formula & system & functional & remark & result \\
\hline
Sn substituting for one Ti atom at a depth of 1.3 Å in Al-terminated γ-TiAl(110) & indices in the basis of the four-atom cell's lattice vectors & RPBE on rescaled rev-vdW-DF2 geometries & the same calculation in rev-vdW-DF2 missed its lab check on pure metals & substitution energy E_sub (Sn from solid α-Sn, Ti to solid Ti) 0.12 eV; segregation energy E_seg with respect to the same type of site at a depth of 4.2 Å (negative if this site is favoured) -0.81 eV \\
Nb in place of one Ti atom 1.0 Å below the Si-terminated C54-TiSi2(111) surface & axes a < b < c & rev-vdW-DF2 & this method missed its lab check on pure metals; the clean surface is partly reconstructed & formation energy of substitutional Nb on the Ti site (referenced to the elemental solids) 0.24 eV \\
single fluorine solute atom on a substitutional site 1.8 Å below the (100) surface of copper & - & RPBE on rescaled rev-vdW-DF2 geometries & the same calculation in rev-vdW-DF2 missed its lab check on pure metals; metastable, as the impurity lies over 1 eV lower away from the site & energy to replace one copper atom with fluorine, referred to gaseous HF less half a molecule of H2 and to solid copper 2.09 eV; segregation energy E_seg with respect to the same type of site at a depth of 5.4 Å (negative if this site is favoured) -0.01 eV \\
single tungsten solute atom on a substitutional site 2.2 Å below the (111) surface of rhodium & - & RPBE on rescaled rev-vdW-DF2 geometries & the same calculation in rev-vdW-DF2 missed its lab check on pure metals & formation energy of substitutional W on the Rh site (referenced to the elemental solids) -1.56 eV; segregation energy E_seg with respect to the same type of site at a depth of 4.3 Å (negative if this site is favoured) -0.49 eV \\
Mg in place of one Mo atom 5.0 Å below the Si-terminated tetragonal MoSi2(112) surface & - & rev-vdW-DF2 & this method missed its lab check on pure metals & formation energy of substitutional Mg on the Mo site (referenced to the elemental solids) 2.83 eV \\
one silver atom incorporated on the cobalt sublattice of CoSi2 at 0.7 Å below the silicon-terminated (111) face & relaxed Ag position: off-site & r2SCAN+rVV10 on rescaled rev-vdW-DF2 geometries & the same calculation in rev-vdW-DF2 missed its lab check on pure metals; the thin clean slab is slightly more stable with its upper planes slid & ΔE for host + Ag(s) → host with Ag replacing one Co + Co(s, ferromagnetic) 1.71 eV; segregation energy E_seg with respect to the same type of site at a depth of 3.8 Å (negative if this site is favoured) -1.10 eV \\
S in place of one Si atom in the top plane of the Ni/Si-terminated NiSi(111) surface & axes b < a < c & BEEF-vdW on rescaled rev-vdW-DF2 geometries & the same calculation in rev-vdW-DF2 missed its lab check on pure metals & substitution energy of S for Si (S referenced to gas-phase H2S minus H2, Si to solid Si) -0.57 eV; segregation energy E_seg with respect to the same type of site at a depth of 4.9 Å (negative if this site is favoured) -1.64 eV \\
B-doped Mo(100) (one substitutional B in the topmost layer) & - & rev-vdW-DF2 & this method missed its lab check on pure metals; run without spin, though it may be magnetic & reaction energy of B-for-Mo substitution by BH3 gas, with 3/2 H2(g) and solid Mo as by-products -1.58 eV; segregation energy E_seg with respect to the same type of site at a depth of 4.6 Å (negative if this site is favoured) -2.79 eV \\
one Pt atom replacing one Si atom 3.0 Å under the Si-terminated (111) face of NiSi2 & - & rev-vdW-DF2 & this method missed its lab check on pure metals & formation energy of substitutional Pt on the Si site (referenced to the elemental solids) -0.42 eV; segregation energy E_seg with respect to the same type of site at a depth of 4.6 Å (negative if this site is favoured) 0.23 eV \\
O in place of one Ir atom 4.4 Å below the Ir(111) surface & O relaxes off the site & RPBE on rescaled rev-vdW-DF2 geometries & the same calculation in rev-vdW-DF2 missed its lab check on pure metals & substitution energy of O for Ir (O referenced to gas-phase H2O minus H2, Ir to solid Ir) 4.43 eV \\
tungsten incorporated at one lattice site of the silicon plane that terminates the (112) surface of tetragonal WSi2 & - & r2SCAN+rVV10 on rescaled rev-vdW-DF2 geometries & the same calculation in rev-vdW-DF2 missed its lab check on pure metals & formation energy of substitutional W on the Si site (referenced to the elemental solids) 2.68 eV; segregation energy E_seg with respect to the same type of site at a depth of 4.4 Å (negative if this site is favoured) 0.15 eV \\
Zn-doped Ru(0001) (one substitutional Zn in the topmost layer) & - & RPBE on rescaled rev-vdW-DF2 geometries & the same calculation in rev-vdW-DF2 missed its lab check on pure metals & formation energy of substitutional Zn on the Ru site (referenced to the elemental solids) -0.79 eV; segregation energy E_seg with respect to the same type of site at a depth of 4.2 Å (negative if this site is favoured) -1.23 eV \\
S in place of one Ir atom 0.8 Å below the Si-terminated IrSi(011) surface & axes b < a < c, S relaxes off the site & BEEF-vdW on rescaled rev-vdW-DF2 geometries & the same calculation in rev-vdW-DF2 missed its lab check on pure metals & substitution energy of S for Ir (S referenced to gas-phase H2S minus H2, Ir to solid Ir) 0.61 eV \\
Ge in place of one Si atom 1.9 Å below the Si-terminated NbSi2(10-12) surface & - & RPBE on rescaled rev-vdW-DF2 geometries & the same calculation in rev-vdW-DF2 missed its lab check on pure metals & formation energy of substitutional Ge on the Si site (referenced to the elemental solids) 0.54 eV; segregation energy E_seg with respect to the same type of site at a depth of 4.1 Å (negative if this site is favoured) 0.08 eV \\
one tungsten atom incorporated on the aluminum sublattice of RuAl at 4.2 Å below the Al/Ru-terminated (110) face & - & BEEF-vdW on rescaled rev-vdW-DF2 geometries & the same calculation in rev-vdW-DF2 missed its lab check on pure metals & formation energy of substitutional W on the Al site (referenced to the elemental solids) 0.39 eV \\
Ni-doped Pd(100) (one substitutional Ni in the topmost layer) & - & rev-vdW-DF2 & this method missed its lab check on pure metals; magnetic, but relaxed without spin & substitution energy relative to bulk Pd and ferromagnetic bulk Ni 0.33 eV \\
substitutional aluminum on an titanium site in a-Ti47N33O20 & mean of the per-site values & RPBE on r2SCAN geometries & not checked against measurements; a learned potential made the glass & substitution energy relative to bulk Al and bulk Ti 1.65 eV \\
substitutional boron on an ruthenium site in a-Ru50Ta50 & mean of the per-site values & PBEsol on r2SCAN geometries & not checked against measurements; a learned potential made the glass; only 2 sites gave a value & substitution energy relative to bulk B and bulk Ru 0.17 eV \\
one arsenic atom incorporated on the silicon sublattice of ScSi at 2.1 Å below the scandium-terminated (010) face & axes c < a < b & r2SCAN+rVV10 on rescaled rev-vdW-DF2 geometries & the same calculation in rev-vdW-DF2 missed its lab check on pure metals & reaction energy of As-for-Si substitution by AsH3 gas, with 3/2 H2(g) and solid Si as by-products -1.04 eV; segregation energy E_seg with respect to the same type of site at a depth of 5.4 Å (negative if this site is favoured) 0.00 eV \\
one iodine atom incorporated on the aluminum sublattice of NiAl at 2.1 Å below the Al/Ni-terminated (110) face & - & RPBE on rescaled rev-vdW-DF2 geometries & the same calculation in rev-vdW-DF2 missed its lab check on pure metals & energy to replace one aluminum atom with iodine, referred to gaseous HI less half a molecule of H2 and to solid aluminum 4.71 eV; segregation energy E_seg with respect to the same type of site at a depth of 4.2 Å (negative if this site is favoured) -0.27 eV \\
substitutional Ge at the Si site 4.2 Å below the Ru/Si-terminated CsCl-type RuSi(110) surface & - & r2SCAN+rVV10 on rescaled rev-vdW-DF2 geometries & the same calculation in rev-vdW-DF2 missed its lab check on pure metals & formation energy of substitutional Ge on the Si site (referenced to the elemental solids) 1.00 eV \\
one antimony atom incorporated on the aluminum sublattice of Al3Sc at 4.9 Å below the Al/Sc-terminated (111) face & - & RPBE on rescaled rev-vdW-DF2 geometries & the same calculation in rev-vdW-DF2 missed its lab check on pure metals & reaction energy of Sb-for-Al substitution by SbH3 gas, with 3/2 H2(g) and solid Al as by-products -0.49 eV \\
W in place of one Rh atom 4.3 Å below the Al/Rh-terminated RhAl(110) surface & - & BEEF-vdW on rescaled rev-vdW-DF2 geometries & the same calculation in rev-vdW-DF2 missed its lab check on pure metals & formation energy of substitutional W on the Rh site (referenced to the elemental solids) 3.38 eV \\
one Sn atom replacing one Al atom 1.1 Å under the Al-terminated (110) face of Al3Ti & - & r2SCAN+rVV10 on rescaled rev-vdW-DF2 geometries & the same calculation in rev-vdW-DF2 missed its lab check on pure metals & substitution energy E_sub (Sn from solid α-Sn, Al to solid Al) 0.10 eV; segregation energy E_seg with respect to the same type of site at a depth of 4.0 Å (negative if this site is favoured) -0.50 eV \\
Mo on Ru's site in amorphous Ru37Ta37N26 & mean over sites & PBEsol on r2SCAN geometries & not checked against measurements; a learned potential made the glass; only 2 sites gave a value & substitution energy relative to bulk Mo and bulk Ru 0.38 eV \\
H_Si in CoSi(100) (Co/Si-terminated, site depth 0.6 Å) & H sits at the side of the vacancy, whose formation is included & BEEF-vdW on rescaled rev-vdW-DF2 geometries & the same calculation in rev-vdW-DF2 missed its lab check on pure metals; the clean slab may be magnetic & substitution energy (H taken from gaseous ½ H2, Si returned to solid Si) 2.00 eV \\